## gaseous RhCp(NH3)⁻, doublet, rearranged, anion of: ammine(cyclopentadienyl)rhodium
ωB97M-V//ωB97X-D3(BJ) results
remark: the ion is at best metastable
electronic energy of the quartet relative to the doublet: 0.25 eV

## Si(100)-(2×1):H with one H on each dimer atom, etch step (*Ge)(*Si)(*SiH)SiF + HF(g) + H2O(g) → (*Ge)(*SiH)SiF2 + *SiH + H2O(g) (HF breaking the Si-Si back bond, with H2O as the proton's relay; Ge in place of one of the site's Si neighbours), 1.18 nm² cell
HSE06-D3(BJ)//r2SCAN+rVV10 results
remark: r2SCAN+rVV10 missed its lab check on barriers; a higher saddle may lie on the way; the saddle covers only a later part of the step; the saddle covers only part of the step
reverse barrier (from the adsorbed products): 1.48 eV

## gas-phase reaction Ge(NHtBu)4 → Ge(NH2)(NHtBu)3 + Me2C=CH2
ωB97M-V//PBE0-D3(BJ) results
remark: not checked against measurements
activation enthalpy at 298 K (one step): 265.9 kJ/mol
Gibbs energy of activation at 298 K and 1 bar (one step): 268 kJ/mol
Gibbs energy of activation at 500 K and 1 bar (one step): 270 kJ/mol
Gibbs energy of activation at 700 K and 1 bar (one step): 272 kJ/mol

## bixbyite In2O3 (No. 206), Cd on the In site (CdIn), on the 24d site with 6 O neighbours at a mean 2.19 Å
HSE06 results
remark: this charge state isn't settled
distance from the Cd atom to its nearest neighbour, O (charge +1): 2.14 Å
displacement of the Cd atom from the lattice site (charge +1): 0.03 Å

## corundum (Al2O3), F on the O site (FO), charge +1
r²SCAN results
distance from F to Al (the 2 nearest Al): 1.93 Å
stretching force constant between F and Al (the 2 nearest Al): 1.5 eV/Å²
distance from F to Al (the 3rd to 4th nearest Al): 2.18 Å
stretching force constant between F and Al (the 3rd to 4th nearest Al): -1.7 eV/Å²

## zinc-blende GaAs (F-43m), interstitial Si, in the growth that favours it most, with chemical potentials relative to the elements of 0 eV for Si
r2SCAN with HSE06 band edges results
remark: a lower state may be missing; not checked against measurements
formation energy with Fermi level at valence band top (charge +3): 3.78 eV
formation energy with Fermi level at valence band top (charge +2): 2.79 eV
formation energy with Fermi level at valence band top (charge +1): 3.77 eV
formation energy with Fermi level at valence band top (charge -1): 5.89 eV
formation energy with Fermi level at valence band top (charge -2): 7.49 eV
formation energy with Fermi level in mid gap: 4.15 eV

## gaseous Sc(tfac)3, tfac: trifluoroacetylacetonato
PBE0-D3(BJ) results
dipole moment: 3.70 D
HOMO energy: -7.38 eV
calculated HOMO-LUMO gap: 4.92 eV
zero-point energy: 709.3 kJ/mol
standard entropy at 298 K: 858 J/(mol K)
harmonic wavenumber of the strongest infrared band: 1678 cm-1

## gaseous MoSCl2, name: dichlorosulfidomolybdenum
ωB97X-D3(BJ) results
Mo-S distance: 2.060 Å
Mo-Cl distance (center to ligand): 2.252 Å
Cl-Mo-Cl angle: 123 degrees
Cl-Mo-S angle: 119 degrees

## NH2N(ads) → NH2(ads) + N(ads) on the W(110) surface
r2SCAN+rVV10//rev-vdW-DF2 results
remark: not checked against measurements
reaction energy (each species adsorbed separately): -2.12 eV

## InGaZnO4 with an amorphous structure, Ga atom (bonded to 4 O; 2.82 Å from the defect) at an O vacancy (charge 0; the missing O was bonded to 1 In, 2 Ga and 1 Zn; nearest metals In at 1.6 Å, Zn at 2.0 Å, Ga at 2.3 Å, Ga at 2.5 Å and Ga at 2.8 Å)
LAK on r2SCAN geometries results
remark: such values missed their lab check; a learned potential made the glass
quadrupole coupling C_Q of ⁷¹Ga: 13.1 MHz

## the gas-phase abstraction Ga(CH3)3 + CH3 → Ga(CH2)(CH3)2 + CH4
CCSD(T)//ωB97X-D3(BJ) results
remark: the same calculation in ωB97M-V missed its lab check on activation energies; its basis overbinds saddles with such heavy atoms, so the barrier is probably too low
activation enthalpy at 298 K (from separated reactants, doublet path): 48.5 kJ/mol

## beta-Ga2O3 (C2/m), vacancy of Ga, charge -2, spin 1/2, on the Ga site with 4 O at a mean 1.84 Å, about Cs symmetry, nucleus: Ga with 6 O at 1.91 to 2.11 Å, 1.98 Å from the atom with the most spin, mean of 2 alike
r2SCAN on HSE06 geometries results
remark: the state is in doubt; the isotropic part lacks core polarization; in a test radical the isotropic part was over 25% off the all-electron value
isotropic ⁶⁹Ga hyperfine coupling a: -88.7 MHz
axial ⁶⁹Ga hyperfine coupling b (A∥ = a + 2b): -0.81 MHz